gallium nitride (GaN), vacancy–Mn defect pair (V(N)–Mn(Ga)), net spin 3 μB at charge +2 and 4 μB at charge +1 by HSE06 (remark: such values missed their lab check) → free-to-bound emission linewidth at 0 K (electron capture in charge state +2) 0.45 eV
3C-SiC (F-43m), Ni on Si's site, 3C polytype, charge 0, spin 1, about Cs symmetry, nucleus: C with 3 Si at 1.88 to 1.90 Å and 1 Ni at 1.96 Å, 1.96 Å from the atom with the most spin by DD-PBE0 on HSE06 geometries → A_iso(¹³C) -3.66 MHz, b(¹³C) (where A∥ = a + 2b) -4.31 MHz, spin density integrated over the atom's Voronoi cell -0.047 electrons
amorphous In-Ga oxide (In:Ga = 1:2), Ga atom (bonded to 4 O; 3.50 Å from the defect) at interstitial H (charge -1; as H on metal; nearest metals Ga at 1.7 Å, In at 1.9 Å, Ga at 3.1 Å, Ga at 3.2 Å and In at 3.2 Å) by r2SCAN (remark: not checked against measurements; a learned potential made the glass; usually not the lowest form at this charge; includes a lasting rearrangement of the glass; without the cell's charged background, about 0.2 eV higher per unit of positive charge; with the core hole its sign may differ) → Ga 1s binding energy shift in the initial-state approximation, relative to the Ga mean in the pristine film 0.13 eV, Ga 1s binding energy shift without final-state effects, relative to the same atom in the absence of the defect 0.03 eV
fluorinated m-HfO2(001) (7.6 bridging F nm⁻²), recoil ejection of Hf from the surface, kick 50° from the outward normal at a random open azimuth to the Hf atom, which has 4 Hf-O and 2 Hf-F bonds to the surface and lies 1.13 Å below the highest atom, 1.06 nm² cell at 0 K, one trajectory after a recoil of 36.23 eV, the departing fragment being the kicked atoms with any ligands that hung on them, less any that have broken away by r²SCAN molecular dynamics (remark: may be off, as the trajectory didn't conserve energy well) → restoring force acting on the outgoing fragment, t = 117.59 fs 6.68 eV/Å, restoring force acting on the outgoing fragment, t = 152.63 fs 4.34 eV/Å, restoring force acting on the outgoing fragment, t = 193.41 fs -0.10 eV/Å
diamond cubic Si (Fd-3m), Ge on Si's site next to interstitial N, net spin 1 μB at charge 0 and 0 μB at charge -1, in a metastable form at charge -1 by HSE06 → mass-weighted displacement ΔQ between charge states 0 and -1 2.53 amu^½ Å, maximum atomic displacement between charge states 0 and -1 0.29 Å
As vacancy with added NH near the interface of Al2O3 on cation-terminated In0.5Ga0.5As(001), 2.0 Å into the In0.5Ga0.5As from interface 1, the upper cation-terminated (001) face of In0.5Ga0.5As against Al2O3 by HSE06 (remark: one site in one model) → total spin magnetization in charge state -1 0.00 μ_B
the aqueous cleavage of the In-Sb bond of In(OH)2(H2O)-SbH2 (a cluster model of InSb) by acid hydrolysis with H3O⁺, 3 further explicit waters, etchant at 1 mol/L, hydrolysis by ωB97M-V/SMD//B3LYP-D4 (remark: this method missed its lab check; the metal has fewer neighbors than in many solids, so may react far more easily than its film; the metal may hold too few waters; ωB97M-V's barriers on metals are below measured ones) → base-10 logarithm of the per-bond Eyring rate in s⁻¹ at 25 °C and an etchant concentration of 1 mol L⁻¹ -10.6
Ni-Al compound Ni2Al3 (P-3m1), carbon atoms randomly occupying nickel lattice sites, 6.0 per 100 lattice sites, or 15% of the Ni sites by PBEsol (remark: many defects may have changed form on relaxing; a cell changed shape, which a film might not allow) → density of states at the Fermi level 0.30 states/(eV atom)
SiMe3(NHSiMe3) adsorbed on a free monolayer of WSe2, coverage 0.66 per nm², intact by HSE06-D3//r²SCAN+rVV10 (remark: not checked against measurements) → adsorption energy (negative if bound) -0.92 eV
α-cristobalite SiO2(101) with 4.9 single silanols per nm², band of the bend of OH bonded to Si (mixed with the Si-O stretch of OH bonded to Si; motion of the slab's own bonds; the higher in wavenumber of 2 such; 2 modes per cell) at the reacting site before the step O-SiMe3* + MoO2Cl2 → O-MoO2Cl* + SiMe3Cl (earlier: SiMe3(NMe2) binds at O-H and loses NMe2 as HNMe2), 1.6 nm² cell by rev-vdW-DF2 (remark: such values missed their lab check in r2SCAN+rVV10) → intensity-weighted band centre (harmonic) 965 cm⁻¹
GaP (F-43m) with Te on 3.12% of the P sites (7.7×10²⁰ cm⁻³), periodic array of neutral dopants, at the undoped r2SCAN lattice, no spin-orbit coupling by TASK on r²SCAN geometries (remark: the same calculation in HSE06 missed its lab check; the sampled k-points may miss some valleys) → m*_opt (undoped host + jellium, same electron concentration) 0.402 m₀, unscreened plasma energy Ep of the undoped host with an equal conduction-electron density on a uniform positive background 1.63 eV
cobalt silicide (CoSi2) (Fm-3m), rhodium atoms randomly occupying cobalt lattice sites, 12.1 per 100 lattice sites, or 36% of the Co sites by PBEsol → root mean square deviation (RMSD) of atomic positions from the lattice sites 0.15 Å, largest eigenvalue of the strain tensor relative to the volume-matched perfect crystal, in any cell, accurate to within 2 points 2.4 %
aqueous-phase oxidation of SiH3-H at the Si-H bond by the ClO⁻ anion, 3 further explicit waters, etchant at 1 mol/L, multistep oxidation by ωB97M-V/SMD//B3LYP-D4 (remark: this method missed its lab check; the change with temperature is unreliable; only the oxidant's O transfer was searched, and its Cl transfer may be much faster) → free energy of activation ΔG_act (80 °C, max. rise from reactants or any prior minimum) 101.7 kJ mol⁻¹, base-10 logarithm of the per-bond Eyring rate in s⁻¹ at 80 °C and an etchant concentration of 1 mol L⁻¹ -2.2
(111) face of bare silver, ordered monolayer of C6H6O (R-OH → RO* + ½ H2, R = phenyl), 4.63 molecules per nm², 2 per cell by rev-vdW-DF2 (remark: this kind of calculation missed its lab check) → z_max(molecules) − z_max(uncoated surface), excluding H atoms 5.7 Å
amorphous gallium zinc oxide with an atomic Ga:Zn ratio of 5:1, O atom (bonded to 3 Ga; 3.95 Å from the defect) at interstitial H (charge +1; as a hydroxyl; nearest metals Ga at 2.4 Å, Ga at 2.4 Å, Ga at 2.8 Å, Ga at 3.0 Å and Ga at 3.1 Å) by LAK on r²SCAN geometries (remark: such values missed their lab check; a learned potential made the glass) → ¹⁷O QCC (C_Q) 4.88 MHz
amorphous indium zinc oxide with an atomic In:Zn ratio of 2:1, O atom (bonded to 1 In and 3 Zn at 1.92 to 2.10 Å), defect-free, quenched sample 3 by r2SCAN (remark: such values missed their lab check; a learned potential made the glass) → ¹⁷O QCC (C_Q) 2.45 MHz, EFG tensor asymmetry 0.81